Simulation summary

HSE06-D3(BJ)//r2SCAN+rVV10 gives the etch step (*N)2(*NH)SiF + HF(g) + H2O(g) → (*N)(*NH)SiF2 + *NH + H2O(g) (HF breaking the Si-N back bond (to *N), with H2O as the proton's relay) on β-Si₃N₄(0001) (F: 6.0 nm⁻², NH: 6.0 nm⁻²) (in-plane cell area of 1.50 nm²) (remark: not checked against measurements) a co-adsorption energy of both molecules before reaction (negative if bound) of -0.90 eV, a reaction energy (from the separated reactants to the separated products) of 0.20 eV, a reaction energy (from the separated reactants to the separated products, at the best site found) of -0.14 eV and a reaction energy (from the separated reactants to the adsorbed products, before desorption) of -0.22 eV. ωB97M-V//r2SCAN+rVV10 predicts that the reaction O-Ni(C5H5)* + H2O + H2O → O-Ni(OH)* + CpH + H2O (co-reactant's ligand exchange; following O-H* + NiCp2 → O-Ni(C5H5)* + CpH; the grafted Ni is bonded to one O of the surface) on α-cristobalite SiO2(101) with 4.9 single silanols per nm² (1.63 nm² cell) (remark: not checked against measurements) has a co-adsorption energy of both molecules before reaction (negative if bound) of -1.65 eV, a reaction energy (from the separated reactants to the separated products) of 0.68 eV, a reaction energy (from the separated reactants to the separated products, at the best site found) of 0.59 eV, a reaction energy (from the separated reactants to the adsorbed products, before desorption) of 0.02 eV and a desorption energy of both gaseous products of 0.66 eV.